Calculations on Li2BaCaH6 (space group Fm-3m) with DFT (LDA) (remark: doubtful: the cell and its end members may not have kept one structure) yield an E_mix (ref. LiBaH3 and LiCaH3, both Pm-3m) of 25.57 meV/atom.